DFT results

Within DFT-PBE, monoclinic Ge5SSeTe3 [#8] is found to have a shortest Se nearest-neighbour distance of 2.647 Å and a maximum first-shell bond length around selenium of 2.693 Å. Within DFT-PBE, ScCr4Mn [P-3m1] is found to have an atomic volume of 13.5 Å³/atom. hexagonal VB2 [#194] (pressurized to 8 GPa) was studied in DFT-PBEsol, where its N(E) within ~0.4 eV of EF equals 0.218 states/eV per atom. cubic MgZnAl4Te8 [#216] was studied in MACE-MPA-0 (machine-learned potential), where its ΔHf equals -0.47 eV per atom. Within DFT-PBEsol, Sn5Si6 [C2/c] (at 4 GPa) is found to have an atomic volume of 20.2 Å³/atom. Within PET-OMat-S (machine-learned potential), CoNiPI [P3m1] is found to have an atomic volume of 20.2 Å³/atom. trigonal Cd2HgS3 [#156] (under biaxial strain of +2% in the (0001) plane, other dimensions fixed) was studied in PBEsol0, where its calculated smallest valence-to-conduction band gap at the same k-point equals 1.791 eV. Within PET-MAD-S 1.6 (machine-learned potential), rhombohedral Mo4Ge3Sn [#160] is found to have a lowest zone-center optical phonon frequency (negative if imaginary) of 73.94 cm⁻¹.